crystal & symmetry & method & remark & result \\
\hline
monoclinic Rb4IrO4 & C2/m, no. 12 & DFT (PBEsol) & doubtful: the gap is so narrow that the bands may be inverted & hole eff. mass (directional harmonic avg.) 7.099 m0 \\
hexagonal ScTeH & P-6m2, no. 187 & MS2 & - & hole eff. mass (directional harmonic avg.) 0.139 m0 \\
hexagonal RbLuTe2 & P63/mmc, no. 194 & DFT (PBEsol) & - & hole eff. mass (directional harmonic avg.) 0.342 m0; GH 18.38 GPa; isotropic Young's modulus in the Voigt–Reuss–Hill (VRH) scheme 45.93 GPa; elastic constant C11 53.64 GPa; elastic constant C12 19.28 GPa \\
orthorhombic MoInO4 & Cmmm, no. 65 & hybrid DFT (HSE06) & - & hole eff. mass (directional harmonic avg.) 1.407 m0; GH 91.73 GPa; isotropic Young's modulus in the Voigt–Reuss–Hill (VRH) scheme 240.7 GPa; ν_VRH 0.312; longitudinal sound velocity vl (polycrystalline) 7.252 km s⁻¹; aggregate shear-wave velocity VS 3.792 km s⁻¹ \\
AgAl2AsSe2 & I-4m2 & BEEF-vdW & doubtful & hole eff. mass (directional harmonic avg.) 0.326 m0 \\
monoclinic K2GaBiO4 & P2/m, no. 10 & vdW-DF3-opt2 & - & hole eff. mass (directional harmonic avg.) 1.052 m0; GH 39.91 GPa; isotropic Young's modulus in the Voigt–Reuss–Hill (VRH) scheme 104.2 GPa; ν_VRH 0.305; longitudinal sound velocity vl (polycrystalline) 4.930 km s⁻¹ \\
tetragonal SnGeSe4 & P-42c, no. 112 & TASK & - & hole eff. mass (directional harmonic avg.) 0.469 m0 \\
Na3BiS4 & I-43m & r2SCAN+D4 & - & hole eff. mass (directional harmonic avg.) 0.974 m0 \\
trigonal LaHfBiO6 & P312, no. 149 & TASK & doubtful & hole eff. mass (directional harmonic avg.) 3.430 m0 \\
K2SeCl4 & I4/mmm & WC & doubtful & hole eff. mass (directional harmonic avg.) 5.176 m0 \\
orthorhombic KCuCdS2 & Cmme, no. 67 & DFT (r2SCAN) & doubtful & hole eff. mass (directional harmonic avg.) 1.233 m0 \\
AgZn2AlO4 & I-42m & DFT (PBEsol) & doubtful: the gap is so narrow that the bands may be inverted & hole eff. mass (directional harmonic avg.) 2.294 m0 \\